Simulation summary

monoclinic HfO2 in P21/c, Sc on Hf's site next to Ti on Hf's site, charge 0, spin 1/2, about C1 symmetry, nucleus: Hf with 7 O at 2.03 to 2.22 Å, 2.15 Å from the atom with the most spin
functional: HSE06
remark: a lower, rearranged state exists
∫(ρ↑ − ρ↓) dV over the atom's Voronoi cell: -0.012 electrons
atomic s spin population ρs (PAW sphere): -0.001 electrons
PAW-sphere p spin population of the atom: -0.001 electrons
integrated d spin density inside the atomic PAW sphere: -0.012 electrons